First-principles data

2H-aluminum nitride, complex of a vacancy on the nitrogen sublattice and aluminum-site hafnium, charge +1, spin 1/2, about Cs symmetry, nucleus: Al with 3 N at 1.86 to 1.89 Å, 2.98 Å from the atom with the most spin | r²SCAN on HSE06 geometries (remark: the isotropic part lacks core polarization) | ²⁷Al isotropic hyperfine coupling constant -35.1 MHz | ²⁷Al dipolar hyperfine coupling b (A$_∥$ = a$_{iso}$ + 2b) -2.33 MHz
corundum (aluminium oxide), aluminum-site chromium, charge -1, spin 2, about C1 symmetry, nucleus: Al with 6 O at 1.85 to 1.99 Å, 3.47 Å from the atom with the most spin | r²SCAN on HSE06 geometries (remark: the isotropic part lacks core polarization) | ²⁷Al isotropic hyperfine coupling constant 3.12 MHz | ²⁷Al dipolar hyperfine coupling b (A$_∥$ = a$_{iso}$ + 2b) 0.57 MHz